{"formula": "PtPdSi2", "sg": "Pmc21", "case": "(010) surface, 6.0 Å film", "xc": "LDA", "workfunction [eV]": 5.04}
{"formula": "Y3FeAl3Sn2(10-10)", "sg": "P-62m, #189", "case": "18.6 Å film", "xc": "mBEEF", "workfunction [eV]": 3.47}